Simulation summary

Task: estimate the r2SCAN+rVV10 result for Ca$_{4}$SbNTe (#63).
Answer: ω$_{max}$ 488 cm-1, average phonon frequency 185 cm-1, equivalent Debye temperature for the first phonon frequency moment 355 K, widest phononic band gap 0 cm-1, zero-point energy 34.4 meV atom⁻¹ and specific isochoric heat capacity c$_{v}$ at T = 298 K 0.379 J/g·K

Q: What does r2SCAN give for SrGaSbO$_{5}$ (#15)?
A: The ω$_{max}$ is 830 cm-1, the average phonon frequency is 365 cm-1, the equivalent Debye temperature for the first phonon frequency moment is 700 K, the widest phononic band gap is 75 cm-1, the zero-point energy is 67.9 meV atom⁻¹ and the specific isochoric heat capacity c$_{v}$ at T = 298 K is 0.420 J/g·K.

Task: estimate the r2SCAN+rVV10 result for Ba$_{3}$SrCa$_{2}$Te$_{6}$ (#12).
Answer: ω$_{max}$ 194 cm-1, zone-center wavenumber ν$_{LO}$ of the highest longitudinal mode 194 cm-1, average phonon frequency 98 cm-1, equivalent Debye temperature for the first phonon frequency moment 187 K, widest phononic band gap 0 cm-1 and zero-point energy 18.2 meV atom⁻¹

Q: What does r2SCAN+rVV10 give for As$_{2}$SeS$_{2}$ (#14)?
A: The ω$_{max}$ is 377 cm-1, the zone-center wavenumber ν$_{LO}$ of the highest longitudinal mode is 374 cm-1, the average phonon frequency is 184 cm-1, the equivalent Debye temperature for the first phonon frequency moment is 354 K, the widest phononic band gap is 29 cm-1 and the zero-point energy is 34.3 meV atom⁻¹.